First-principles data

Q: What does r2SCAN+rVV10 give for the neutral V_C defect in C22H24N4NiO8 [P-1] (Wyckoff position 2i (0.24, 0.18, 0.36), C-rich limit)?
A: The formation energy E_f is 0.86 eV.

Task: estimate the DFT (r2SCAN) result for a neutral Er vacancy in Er4Rh7Ge6 [Im-3m] (Er-rich).
Answer: formation energy E_f 4.39 eV

Task: estimate the DFT (r2SCAN) result for the neutral V_Sr defect in Sr3SiO5 (tristrontium silicate) [P4/ncc] (8f site at (0.06, 0.94, 0.25), Sr-rich conditions).
Answer: formation energy E_f 7.60 eV

Task: estimate the DFT (r2SCAN) result for the neutral V_P defect in TiCu2P [I4_1/amd] (P-rich regime).
Answer: formation energy E_f 3.38 eV

Task: estimate the DFT (r2SCAN) result for the neutral V_Ba defect in BaPd [Cmcm] (Ba-rich regime).
Answer: formation energy E_f 2.82 eV

Task: estimate the DFT (r2SCAN) result for the neutral V_Ir defect in Mg2Ir3Sb [P-3m1] (Wyckoff position 2d (1/3, 2/3, 0.66), Ir-rich conditions).
Answer: formation energy E_f -0.32 eV

Q: What does r2SCAN+rVV10 give for the neutral V_As defect in GeAsSe [Pnna] (As-rich regime)?
A: The formation energy E_f is 2.17 eV.

Q: What does DFT (r2SCAN) give for the neutral V_Li defect in Li4GeO4 (lithium orthogermanate) [Cmcm] (Wyckoff site 8g, x = 0.15, y = 0.27, z = 0.25, lithium-rich environment)?
A: The formation energy E_f is 4.64 eV.

Q: What does r2SCAN+rVV10 give for the neutral V_O defect in alpha-molybdenum trioxide (O-rich chemical potential, lattice site 4c, frac. coords. [0.09, 0.25, 0.52])?
A: The formation energy E_f is 2.82 eV.

Q: What does DFT (r2SCAN) give for the neutral V_Ni defect in L21 ScNi2In (Ni-rich regime)?
A: The formation energy E_f is 0.36 eV.

Task: estimate the DFT (r2SCAN) result for the neutral V_O defect in cuspidine-type La4Ga2O9 (4e site (0.07, 0.75, 0.88), under O-rich conditions).
Answer: formation energy E_f 4.14 eV

Q: What does DFT (r2SCAN) give for the neutral V_Zn defect in SrZn11 [I4_1/amd] (4b site (0, 0.25, 0.38), under Zn-rich conditions)?
A: The formation energy E_f is 0.74 eV.

Task: estimate the DFT (r2SCAN) result for the neutral V_Ge defect in La5Sn2Ge [Pbam] (Ge-rich regime).
Answer: formation energy E_f 2.52 eV

Task: estimate the r2SCAN+U result for the neutral Va_F defect in VSiF6 [R-3] (F-rich regime).
Answer: formation energy E_f 6.53 eV

Task: estimate the DFT (r2SCAN) result for the neutral V_In defect in double perovskite Sr2InTaO6 (In-rich regime).
Answer: formation energy E_f 8.53 eV

Q: What does DFT (r2SCAN) give for the neutral V_Al defect in Sr3Al2Ge4 [C2/m] (Al-rich regime)?
A: The formation energy E_f is 1.79 eV.

Q: What does DFT (r2SCAN) give for a neutral S vacancy in LaY3S6 [P21/m] (site 2e at 0.8 0.25 0.25, S-rich)?
A: The formation energy E_f is 3.27 eV.

Q: What does DFT (r2SCAN) give for the neutral V_Mo defect in Mg3Mo2Al18 [Fd-3m] (Mo-rich regime)?
A: The formation energy E_f is 2.24 eV.

Q: What does r2SCAN+U give for the neutral V_Ti defect in Sr4MnTiO8 [Cmmm] (Ti-rich regime)?
A: The formation energy E_f is 14.16 eV.

Task: estimate the DFT (r2SCAN) result for the neutral V_Ta defect in β-lithium orthotantalate (Ta-rich regime).
Answer: formation energy E_f 14.62 eV

Q: What does DFT (r2SCAN) give for the neutral V_Nb defect in B1 niobium carbide (Nb-rich regime)?
A: The formation energy E_f is 4.20 eV.

Task: estimate the DFT (r2SCAN) result for the neutral V_Ga defect in MnGaGe [P4/nmm] (Ga-rich regime).
Answer: formation energy E_f 1.10 eV

Task: estimate the DFT (r2SCAN) result for the neutral V_Zn defect in SmZn12 [I4/mmm] (8f site at (0.25, 0.25, 0.25), Zn-rich conditions).
Answer: formation energy E_f 0.85 eV

Q: What does DFT (r2SCAN) give for the neutral V_Nd defect in NdOs4Sb12 [Im-3] (Nd-rich regime)?
A: The formation energy E_f is 3.69 eV.